{"formula": "dimerized Si(100) (2×1) fully covered by NH2/H pairs, one per dimer, with the NH2 groups in line along one side of the row", "case": "surface Si atom (bonded to 4 Si; 2.9 Å below the surface's top heavy atom; one of 8 alike)", "xc": "PBEsol ΔSCF on r2SCAN+rVV10 geometries", "Si 2p3/2 CEBE (vs. vacuum, calibrated to one measured line) [eV]": 103.26, "Si 2p3/2 relative binding energy (substrate line set to zero) [eV]": -0.12}
{"formula": "amorphous SiO2 with 4.1 Si-CH3 per nm²", "case": "surface Si atom (bonded to 3 O, and to O of the adsorbate; 1.1 Å below the adsorbate-free surface's top heavy atom) beside reacted acetylacetone (enol) (turned into C6H11O2 (with CH3 from the slab, on Si)), coverage 0.69 per nm²", "xc": "PBEsol ΔSCF on r2SCAN+rVV10 geometries", "remark": "its lab check passed, but had no case like this; one small patch, and a learned potential made the glass; other products may be lower", "binding energy Eb of the silicon 2p3/2 level with respect to the vacuum level of the surface without adsorbates (calibrated to one measured line) [eV]": 107.71, "Si 2p3/2 relative binding energy (substrate line set to zero) [eV]": -0.12}